Calculations on tetragonal Rh$_{6}$VSb (space group No. 123) with DFT (r2SCAN) yield an optical absorption per unit volume of a small spherical particle in water between 400 and 700 nm of 7.2 μm²/μm³ and an optical absorption per unit volume of a small spherical particle in water between 700 and 1350 nm of 2.0 μm²/μm³. With hybrid DFT (HSE06), we obtain for trigonal VMnLiF$_{6}$ (space group No. 150) a maximum absolute local magnetic moment on Mn (atomic-sphere integration) of 4.26 μ_B and a maximum absolute local magnetic moment on V (atomic-sphere integration) of 1.53 μ_B. Calculations on monoclinic PuPmRb$_{2}$Te$_{4}$ (space group No. 10) with r²SCAN+rVV10 yield a m$_{e}$* (4° from [100]) of 4.9 m0, an electron effective mass along the b axis of 22 m0 and an electron effective mass in a direction tilted 4 degrees from the perpendicular to the ab plane of 40 m0. Calculations on PuScLi2S4 (space group P2/m, #10) with DFT (r2SCAN) yield a hole effective density of states (Nv) at room temperature of 4.6e+19 cm^-3, an energy separation to the next valence band of the same spin of 0.28 eV and a depth of the opposite-spin valence-band top below the VBM of 1.63 eV.